r²SCAN+U predicts that NiRhTeO₆ (P4₂nm) (remark: the magnetic order is undecided) has a maximum local magnetic moment of 1.71 μ_B, a saturation magnetic polarisation Js of 0.36 T and a ferromagnetic stabilization energy relative to the lowest competing magnetic order of 2 meV per magnetic atom. DFT (r2SCAN) predicts that Mn₃Co₂Ni (P3̄m1) has a maximum local magnetic moment of 3.31 μ_B, a saturation magnetic polarisation Js of 2.16 T, a modulus of the electron spin polarization P(EF) of 85 % and a ferromagnetic stabilization energy relative to the lowest competing magnetic order of 78 meV per magnetic atom. DFT (r2SCAN) gives MnSiN₂ (manganese silicon nitride) (Pca2₁) a maximum local magnetic moment of 3.86 μ_B, a saturation magnetic polarisation Js of 0.00 T and a ferromagnetic stabilization energy relative to the lowest competing magnetic order of -309 meV per magnetic atom. DFT (r2SCAN) gives Li2NiIn2O5 (C2/c) a maximum local magnetic moment of 1.62 μ_B, a saturation magnetic polarisation Js of 0.00 T and a ferromagnetic stabilization energy relative to the lowest competing magnetic order of -55 meV per magnetic atom. DFT (r2SCAN) gives BiNi₂O₄ (Fd3̄m) (remark: the magnetic order is undecided) a maximum local magnetic moment of 1.50 μ_B, a saturation magnetic polarisation Js of 0.43 T, a modulus of the electron spin polarization P(EF) of 21 % and a ferromagnetic stabilization energy relative to the lowest competing magnetic order of 1 meV per magnetic atom. r²SCAN+U gives KCu₃O₄ (P4/mmm) a maximum local magnetic moment of 0.62 μ_B, a saturation magnetic polarisation Js of 0.00 T and a ferromagnetic stabilization energy relative to the lowest competing magnetic order of -191 meV per magnetic atom. DFT (r2SCAN) predicts that Pb₃Th₅O₄ (P4/mmm) (remark: the magnetic order is undecided) has a maximum local magnetic moment of 0.38 μ_B, a saturation magnetic polarisation Js of 0.04 T, a modulus of the electron spin polarization P(EF) of 2 % and a ferromagnetic stabilization energy relative to the lowest competing magnetic order of 0.0 meV per magnetic atom. hybrid DFT (HSE06) predicts that Sr₂Mn₂BiSbH₂ (P4mm) has a maximum local magnetic moment of 4.41 μ_B and a saturation magnetic polarisation Js of 0.00 T.